Computed values

Calculations on hexagonal Lu₂Co₁₂P₇ (P-6) with DFT (r2SCAN) (remark: another defect is cheaper) yield a lowest energy change on exchanging the positions of two dissimilar atoms of 3.22 eV.
Calculations on tetragonal Ti₂Ni₃Ir₃ (P4mm) with r²SCAN+rVV10 yield a ρ of 13.69 g/cm3, an energy above the convex hull of competing phases of 42 meV atom⁻¹, a cohesive energy of 6.51 eV atom⁻¹ and a DOS at EF of 0.58 per eV per atom.
With r²SCAN+rVV10, we obtain for Mg3Pd3Zn2 (Immm) a G-modulus of 45 GPa and a Young's modulus of 119 GPa.
Calculations on bismite (Bi₂O₃) with DFT (r2SCAN) yield a m*_DOS,e of 1.41 m_0, a m*_DOS,h of 2.07 m_0, a smallest splitting between the lowest and next conduction bands near the conduction band minimum of 0.10 eV, a smallest principal value of the conduction-band effective mass tensor of 0.54 m_0, an electron effective mass in the heaviest direction of 1.43 m_0 and an abs(Ec↑ − Ec↓) of 0.00 eV.
With DFT (r2SCAN), we obtain for a Be interstitial defect in monoclinic Pd₃Te₄ (C2/m) a binding energy of a single interstitial Be atom of -0.60 eV, an excess volume of the cell with one added Be atom over the pristine cell of 11.4 Å³ and a change in total magnetization of the cell upon insertion of one Be atom of 0.00 μB.
With r²SCAN+rVV10, we obtain for the (100) facet of orthorhombic BaGa₂Sb₂ (Pnma) a valence band maximum below the vacuum level of 3.56 eV.
Calculations on rhombohedral Sr₂RhZn (R3m) with DFT (r2SCAN) yield a volume of 32.5 Å3/atom.
Calculations on tetragonal MgFeIr (P4/nmm) with r²SCAN, for its lowest face yield a surface energy γ of 0.61 J/m² and a WF of 3.10 eV.
With DFT (r2SCAN), we obtain for the (10-17) facet of rhombohedral Nb₄Re (R-3m) a workfunction of 3.73 eV.
Calculations on monoclinic YCBr (C2/m) with r²SCAN+rVV10 yield a ρ of 4.67 g/cm3, an energy above the convex hull of competing phases of -9 meV atom⁻¹, a cohesive energy of 5.82 eV atom⁻¹ and a DOS at EF of 0.24 per eV per atom.
Calculations on hexagonal DyCd₂ (P6/mmm) with DFT (r2SCAN) yield an average energy of a set of vacancies of 1.39 eV.
With DFT (r2SCAN), we obtain for monoclinic Pd₅Pt₅Al₂ (C2/m) a volume of 14.8 Å3/atom.